First-principles data

When the thermal ALD cycle IrH(PF$_3$)$_4$ / purge / HCHO / purge for Ir on Ir(111) (doses: 10 Pa for 2 s then 100 Pa for 10 s, with 5 s purges) is calculated with a mean-field microkinetic model on r²SCAN+rVV10//rev-vdW-DF2 (worse than guessing on published processes) (remark: this model missed its lab check; unlimited, CVD-like growth from an endless supply of gas, with solid C favoured), the net growth per cycle of iridium at a deposition temperature of 200 °C is 0.36 atoms/nm².